First-principles data

PET-OMAD-S (machine-learned potential) gives orthorhombic ordered Hg0.25Zn0.75Se0.75Te0.25 (Imm2, No. 44) (remark: without LO-TO splitting) a highest phonon wavenumber at q = 0 (without LO–TO splitting) of 212 cm^-1.

GGA-PBEsol predicts that Ta3Hf4 (I4/mmm) (remark: without LO-TO splitting) has a highest phonon wavenumber at q = 0 (without LO–TO splitting) of 151 cm^-1.

PET-OMat-S (machine-learned potential) gives trigonal B4NP2Sb (P3m1, No. 156) (remark: without LO-TO splitting) a highest phonon wavenumber at q = 0 (without LO–TO splitting) of 883 cm^-1.

MACE-MPA-0 (machine-learned potential) gives monoclinic CoTiVO4 (Cm, No. 8) (remark: without LO-TO splitting) a highest phonon wavenumber at q = 0 (without LO–TO splitting) of 598 cm^-1.